{"formula": "FeSb2C6O6F12", "sg": "P4/mnc, #128", "xc": "HSE06, with a core hole", "largest O 1s core-level shift between sites in HSE06 [eV]": 0.28}
{"formula": "HgCdAsP3", "sg": "C2, #5", "xc": "r²SCAN+rVV10", "E_f [eV/atom]": -0.1}
{"formula": "WMo3As8Te8", "sg": "P3m1, #156", "case": "carriers: holes, per-atom: 0.1", "xc": "DFT-r2SCAN", "r2SCAN superconducting transition temperature at a doping of 0.1 holes per atom [K]": 8.5, "T_c (anisotropic, r2SCAN, 0.1 holes/atom) [K]": 11.8, "λ (r2SCAN, 0.1 holes/atom)": 1.61, "ω_log (r2SCAN, 0.1 holes/atom) [meV]": 5.4}
{"formula": "Pd5Ag3Au4", "sg": "P-4m2, #115", "case": "spin-orbit: if heavy", "xc": "the Boltzmann equation for a metal (r²SCAN, scaled by Ziman's formula, with PBEsol's spin-orbit correction)", "ρ_ph(77 K) from Ziman's formula (r2SCAN, with any SOC correction) [μΩ-cm]": 0.72}
{"formula": "BaNdMgTaO6", "sg": "P21, #4", "xc": "DFT-r2SCAN", "E_f [eV/atom]": -3.4}
{"formula": "Ca2AlGeO6(111) slab", "sg": "P21/c, #14", "xc": "r²SCAN+rVV10", "surface energy [J/m^2]": 1.3}
{"formula": "LaCI", "sg": "C2/m, #12", "xc": "DFT-r2SCAN", "minimum principal-axis plasma energy ħω_p,min [eV]": 0.22, "intermediate principal plasma energy normalized to the largest": 0.62, "solar absorptance α_s (flat surface) [%]": 65, "luminous transmittance in daylight (10 nm film) [%]": 83, "−ε_1/ε_2 at 633 nm": 0.00, "spectral reflectance at 633 nm [%]": 27}
{"formula": "W3Te2S4", "sg": "Fmm2, #42", "xc": "DD-r²SCANH with spin-orbit coupling", "calculated band gap E_g [eV]": 1.2}
{"formula": "molybdenum trifluoride (MoF3)", "sg": "Cmcm, #63", "case": "temperature: 300", "xc": "Boltzmann equation in PET-OMat, on a structure that the potential relaxed and DFT didn't", "wave-like tunneling fraction of κ_L at 300 K from the Boltzmann transport equation with a machine learning potential [%]": 11.05, "4-phonon scattering normalised by total scattering for heat-transporting modes at 300 K (phonon Boltzmann equation, MLFF) [%]": 12.6, "mean free path above which phonons carry half of the heat at 300 K (Boltzmann transport, machine-learned potential) [nm]": 27.1, "a-axis lattice thermal conductivity at 300 K (BTE, machine-learned potential) [W m⁻¹ K⁻¹]": 3.26, "bb component of the lattice thermal conductivity tensor at 300 K (BTE with MLIP force constants) [W m⁻¹ K⁻¹]": 2.73, "κ_ph ∥ c (300 K, BTE, ML potential) [W m⁻¹ K⁻¹]": 4.60}
{"formula": "SrY2Te3", "sg": "P63/mmc, #194", "xc": "r²SCAN, from the Fermi surface", "average plasma frequency [eV]": 3.07}
{"formula": "Ti2GeO6(110) slab", "sg": "P42/mnm, #136", "xc": "DFT-r2SCAN", "surface energy [J/m^2]": 0.7}
{"formula": "Be2GeS4", "sg": "I-42m", "xc": "DFT-r2SCAN", "shear modulus μ [GPa]": 47, "elastic modulus (E) [GPa]": 113}
{"formula": "ScAlTeO6", "sg": "P42nm", "xc": "HSEsol", "atomic volume [Å^3/atom]": 10}
{"formula": "Cu2Pd3O5", "sg": "Cccm, #66", "case": "temperature: 300", "xc": "Boltzmann equation in r²SCAN+U", "average frequency-normalised phonon broadening at 300 K from r2SCAN+U Boltzmann transport calculations [%]": 0.49, "coherence fraction κ_C/κ_L at 300 K (r2SCAN+U, BTE) [%]": 1.19}
{"formula": "LaAgHf2N4", "sg": "P-3m1", "xc": "DFT-r2SCAN", "E_f [eV/atom]": -1.4}
{"formula": "SrHoNiH5", "sg": "Pbcm, #57", "xc": "DFT-r2SCAN", "E_f [eV/atom]": -0.6}
{"formula": "Cd2InAsS2", "sg": "Cmc21, #36", "xc": "DFT-HSE06", "calculated band gap E_g [eV]": 1.0}
{"formula": "CsLiAlF5", "sg": "Imma, #74", "xc": "BSE on r²SCAN", "Li K-edge linear dichroism [Mb]": 20.50, "E_CBM − E_peak for the first Li K-edge XANES peak (BSE) [eV]": 3.4}
{"formula": "Zr3CdO", "sg": "Pm-3m", "case": "(110) surface", "xc": "DFT-r2SCAN", "surface energy [J/m^2]": 1.7}
{"formula": "Ta5GaSn2(411) slab", "sg": "I4/mcm, #140", "xc": "DFT-r2SCAN", "WF [eV]": 4.2}
{"formula": "Ti6O11", "sg": "P1", "xc": "r²SCAN+U", "K_0 [GPa]": 193}
{"formula": "CaAu2Ga8(116) slab", "sg": "I4/mmm, #139", "xc": "DFT-PBEsol", "surface energy [J/m^2]": 0.8}
{"formula": "La2BiV2O8(AsO4)", "sg": "C2/c, #15", "xc": "DFT-r2SCAN", "E_f [eV/atom]": -2.7}
{"formula": "Lu4HfGe2O12", "sg": "C2/m, #12", "case": "temperature: 300", "xc": "Boltzmann equation in PET-MAD, on a structure that the potential relaxed and DFT didn't", "mean lattice thermal conductivity κ_L at 300 K (BTE, machine learning potential) [W m⁻¹ K⁻¹]": 11.39, "maximum directional lattice thermal conductivity κ_lat at T = 300 K (BTE with MLIP force constants) [W m⁻¹ K⁻¹]": 12.31, "lattice thermal conductivity along the least conductive direction at 300 K (BTE, machine-learned potential) [W m⁻¹ K⁻¹]": 9.87, "κ_ph anisotropy ratio (max/min, 300 K, MLFF + BTE)": 1.25, "κ_L,avg (300 K, isotopically pure, BTE, MLIP) [W m⁻¹ K⁻¹]": 11.52, "mean frequency-normalised phonon linewidth at 300 K from MLIP-based Boltzmann transport [%]": 1.42}